Formula & Space group & Case & Method & Remark & Result \\
\hline
a-HfO2 (6.7 OH/nm²) & - & surface Hf atom (bonded to 6 O and H; 3.0 Å below the adsorbate-free surface's top heavy atom) beside intact adsorbed SiH3Cl, adsorbed at an areal density of 0.84/nm² & PBEsol ΔSCF on r2SCAN+rVV10 geometries & its lab check passed, but had no case like this; one small patch, and a learned potential made the glass; at best metastable, as a reacted form is lower; less sure for a transition metal in a compound & binding energy offset of the hafnium 4f7/2 photoemission peak from the substrate's own peak 0.22 eV \\
β-Si3N4 & P63/m & C-Ge pair (C_Si–Ge_Si), ground-state structure at each charge state q & hybrid DFT (HSE06) & not checked against measurements & V_rel (q = 0) -7.3 Å³; formation energy sensitivity to equibiaxial tensile strain in the (001) plane for the defect with charge 0, ∂E_form/∂ε 180 meV/%; lowest slope of formation energy vs. tensile strain among defect orientations, uniaxial stress along [100], charge 0 37 meV/%; highest slope of formation energy vs. tensile strain among defect orientations, uniaxial stress along [100], charge 0 63 meV/% \\
a Ga vacancy near the interface of SiO2 on the polar faces of GaN & - & 1.2 Å into the GaN from interface 2, the N face, (000-1), of GaN against SiO2, at a site bonded to 4 N & hybrid DFT (HSE06) & one site in one model; a metastable level; the defect moves or rebonds away from this site; includes a wider rearrangement of the stack; not converged with the cell's size; this method missed its lab check & (0/-1) charge transition level above the VBM of GaN 2.65 eV; (0/-1) charge transition level below the CBM of GaN 0.56 eV; trap energy ET − EV for the 0/-1 transition, with respect to the a-SiO2 valence band 3.71 eV; E_CBM(a-SiO2) − ε(0/-1) 3.76 eV; (0/-2) charge transition level above the VBM of GaN 2.22 eV \\
bare Ru(0001) surface & - & band of the in-plane vibration of H bonded to three Ru (the lower in wavenumber of 2 such; 3 modes per cell) at the reacting site after the step SiH3* → SiH2* + H* (earlier: SiH4 dissociates at its bond to H), in-plane cell area of 1.0 nm² & rev-vdW-DF2 & not checked against measurements; other bonds also changed, which the equation doesn't show; the product may have lower forms & out-of-plane IR intensity per cell 0.0 km/mol \\
bare Ag(111) surface & - & band of the antisymmetric N-C stretch of CH3 bonded to N (mixed with the rock of CH3 bonded to N; one mode per cell) at the reacting site after the step SiMe3(NMe2) → SiMe3* + NMe2*, in-plane cell area of 1.2 nm² & r2SCAN+rVV10 & the product may have lower forms & average length of the bonds undergoing the stretching vibration 1.457 Å; longitudinal Cartesian force constant between the bonded atoms 19.0 eV/Å²; proportion of the band due to the named motion 72 % \\
O vacancy near the interface of amorphous Al2O3 on one-layer WSe2 & - & 4-coordinated site (all Al) in amorphous Al2O3, 5.8 Å away from interface 1 & HSE06+D3(BJ) & one site in one model & total spin moment in charge state 0 0.00 Bohr magnetons; minimum aluminum–aluminum separation across the vacancy in the 0 charge state 2.71 Å \\
reactant complex of the gas-phase oxidative addition Ru(Me-amd)2(CO) + SiH2Cl2 → Ru(Me-amd)2(SiH2Cl)Cl(CO) & - & singlet; Me-amd: N,N'-dimethylacetamidinate & ωB97X-D3(BJ) & - & silicon–chlorine distance for the bond that the reaction cleaves 2.13 Å; Si–Cl Mayer BO (bond cleaved in the reaction) 1.04; Ru–Si separation for the bond created by the reaction 2.35 Å; Ru-Si Mayer bond order (bond formed by the reaction) 0.68; Ru–Cl separation for the bond created by the reaction 3.74 Å; Ru-Cl Mayer bond order (bond formed by the reaction) 0.05 \\
Si & - & Au-Ge pair (Au_Si–Ge_Si), charge 0, spin 3/2, about C3v symmetry, nucleus: Si with 4 Si at 2.35 to 2.36 Å, 5.91 Å from the atom with the most spin, mean of 3 alike & PBEsol on HSE06 geometries & the ground state is unsure; the isotropic part lacks core polarization & isotropic hyperfine interaction with the ²⁹Si nucleus -7.70 MHz; anisotropic part b of the silicon-29 hyperfine interaction (where A∥ = a + 2b) -1.49 MHz \\